First-principles data

- Sr7Mg16PtP16 in Cm: r2SCANh crystallographic density D_x 3.05 g/cm³, E_compound − E_competing phases 86 meV per atom
- Sr2P2Se6 in P21/c, #14: r2SCAN+rVV10 compression modulus 33 GPa
- chalcopyrite copper gallium telluride: derived from a search for surface states (r2SCAN) (remark: may differ on a face or cut of like energy) surface-to-bulk band gap ratio (semilocal DFT) 100 %
- caesium zirconate (Cs2ZrO3) in Cmcm, #63: DFT-HSE06 computed minimum vertical gap between the valence and conduction bands 5.40 eV, computed energy gap including spin-orbit interaction 5.39 eV
- Rh3ZrB in Pm-3m, #221, (100) facet: RPA, on RPBE's structures CO adsorption energy (RPA) -1.73 eV
- YbNiSb in F-43m, (331) surface: r2SCAN+rVV10 surface energy 1.4 J m⁻²
- AcHf2N3 in Immm: DFT-r2SCAN shear modulus 108 GPa, E 273 GPa
- beta-SnSe in Cmcm: DFT-r2SCAN abs(E_c↑ − E_c↓) 0.00 eV, energy of the next band above the CBM at the same k-point, relative to the CBM 3.27 eV, minimum VB1–VB2 splitting over states near the VBM 0.98 eV, minimum eigenvalue of the hole effective-mass tensor 0.07 m_e, largest principal effective mass of holes 0.47 m_e, magnitude of the exchange splitting of the valence band edge 0.00 eV; vs observed: SnSe (orthorhombic, distorted NaCl, Pnma): hole mass 0.15 m_e
- VZrC2 in R-3m, #166: DFT-r2SCAN compression modulus 265 GPa
- Au2Ge in Pbcn, (110) surface: DFT-r2SCAN r2SCAN E_ads(NH3, molecular) -0.41 eV
- Co2LaB2 in I4/mmm, #139: DFT-r2SCAN shear modulus 87 GPa, E 218 GPa
- ZrUC2 in R-3m, #166: r2SCAN+rVV10 formation energy -0.6 eV atom⁻¹
- Mn3Mo3B8 in Pmm2, #25, (015) facet: DFT-r2SCAN surface energy 2.2 J m⁻²
- AgRhS2 in P21/m: DFT-r2SCAN crystallographic density D_x 5.90 g/cm³, E_compound − E_competing phases -28 meV per atom, atomization energy per atom 4.02 eV atom⁻¹
- InSbSi2Te6 in P312, #149: r2SCAN+rVV10 shear modulus 14 GPa, E 35 GPa
- SnZn24Hg7S32 in Cm, #8: r2SCANh computed energy gap including spin-orbit interaction 1.50 eV, crystallographic density D_x 5.05 g/cm³, E_compound − E_competing phases 33 meV per atom